Computed values

- the gas-phase protolysis WBr5 + HCl → WBr4Cl + HBr: ωB97X-D3(BJ) R_W–Br (reacting bond in reactant 1) 2.39 Å, Mayer bond index for the W-Br bond that reacts in the first reactant 1.20, Hirshfeld atomic charge on tungsten in reactant 1 0.39 e, H–Cl bond length (reacting bond, second reactant) 1.28 Å, Mayer's bond order for the reacting hydrogen-chlorine bond in the second-listed reactant 0.99